Simulation summary

[r2SCAN meta-GGA] delafossite CoO₂Pd [R-3m], biaxial ε∥ = +0.8%, (10-10) plane: volume = 10.3 Å³/atom
[PET-OMat-S (machine-learned potential)] Cu₄I₅Li [R-3m] (remark: without LO-TO splitting): highest zone-center phonon frequency = 254 cm-1
[AM05] Ag₂Au₃Sr [P6/mmm]: volume = 20.6 Å³/atom
[r2SCAN meta-GGA] AgLiO₂ [C2/c]: volume = 11.6 Å³/atom
[rVV10] WMo3SSe7 [P3m1]: calculated smallest direct gap = 0.765 eV
[r2SCAN meta-GGA] Mo₄NbSi [Amm2]: longest distance from Si to its first shell of neighbours = 3.238 Å
[MS-PBEl] ordered Mg₀.₅Zn₀.₅KH₃ [Fm-3m]: formation energy = -0.13 eV/atom
[DFT (PBEsol)] Cd2Zn5STe6 [R3m]: volume = 28.3 Å³/atom
[AM05] Ag₃HfNaS₄ [P-43m]: hole mass (harmonic mean over directions) = 0.753 m_e
[r2SCAN meta-GGA] BCoLaN [P4/nmm]: phonon-limited resistivity at 300 K = 31.9 μΩ cm
[TPSSh] Br₂HfI₄Ru [C2/m]: calculated band gap = 2.19 eV
[HSE06 hybrid DFT] MgPb₇SSe₇ [P3m1] (remark: doubtful: the cells may differ in a second way, such as a distortion that only some of them made, so their differences needn't come from the stated change): calculated band gap = 1.76 eV
[r²SCAN+D3(BJ)] AlBi₃S₆ [R3m]: formation energy = -0.61 eV/atom
[r2SCAN meta-GGA] ordered Mg₀.₅Zn₀.₅ThN₂ [Pmm2]: volume = 15.7 Å³/atom
[PET-OMAD-S (machine-learned potential)] zinc-blende Si₀.₅Ge₀.₅, +1.2% axial strain in the [001] direction: volume = 21.3 Å³/atom
[DFT (PBEsol)] Ca2La2Ir [P4/mmm]: volume = 35.5 Å³/atom